Computed values

When a (132) slab of Lu₂Zr₂O₇ (C2/m, No. 12) is calculated with r2SCAN, the E_surf is 1.21 J/m^2. When a (261̄) slab of Li₈Th₃ZrTe₁₂ (C2, No. 5) is calculated with r2SCAN, the E_surf is 0.34 J/m^2. When the (010) surface of BePdI4 (Ibam) is calculated with r2SCAN, the E_surf is 0.03 J/m^2. When a (011) slab of CrICl (Pmmn, No. 59) is calculated with r2SCAN+rVV10, the E_surf is 0.15 J/m^2.